Calculated properties

At the DFT (r2SCAN) level, an O atom (bonded to 2 In and 2 Zn at 2.02 to 2.16 Å) in amorphous indium-zinc oxide (2:1 In:Zn) (quenched, defect-free, sample ID 3) (remark: such values missed their lab check; a learned potential made the glass; the sign means little, as η is near 1) shows an electric quadrupole coupling constant C_Q of the O-17 nucleus of 2.80 MHz and an EFG asymmetry parameter η of 0.96.
At the LAK on r²SCAN geometries level, an O atom (bonded to 1 In, 1 Ga and 2 Zn; 2.92 Å from the defect) at an O vacancy with one H 4.2 Å away (charge -1; as H on metal; the missing O was bonded to 2 In, 1 Ga and 1 Zn; the metals nearest to the vacant site are In at 1.6 Å, In at 2.0 Å, Zn at 2.2 Å, Ga at 3.3 Å and Ga at 3.4 Å) in a-InGaZnO4 (remark: such values missed their lab check; a learned potential made the glass; metals trap two of the electrons, and in HSE06 such forms are almost never as stable as charge +1) shows an electric quadrupole coupling constant C_Q of the O-17 nucleus of 2.01 MHz.
At the LAK on r²SCAN geometries level, an O atom (bonded to 3 In and 1 Zn; 3.40 Å from the defect) at an O vacancy (charge +2; the missing O was bonded to 2 In and 2 Zn; nearest metals Zn at 1.8 Å, Zn at 2.0 Å, In at 2.4 Å, In at 2.4 Å and Ga at 3.1 Å) in amorphous In-Ga-Zn oxide (In:Ga:Zn = 5:1:3) (remark: such values missed their lab check; a learned potential made the glass; includes a lasting rearrangement of the glass) shows an electric quadrupole coupling constant C_Q of the O-17 nucleus of 2.84 MHz.
According to HSE06 on r²SCAN geometries, an O atom (bonded to 1 In, 1 Ga and 2 Zn; 3.66 Å from the defect) at an O vacancy holding one H (charge -1; as H on metal; the missing O was bonded to 2 Ga and 2 Zn; nearest metals Ga at 1.8 Å, Zn at 2.2 Å, Ga at 2.4 Å, Zn at 3.3 Å and Ga at 3.6 Å) in amorphous In-Ga-Zn-O (In:Ga:Zn = 1:3:2) (remark: such values missed their lab check; a learned potential made the glass; metals trap two of the electrons, and in HSE06 such forms are almost never as stable as charge +1) has an electric quadrupole coupling constant C_Q of the O-17 nucleus of 3.54 MHz.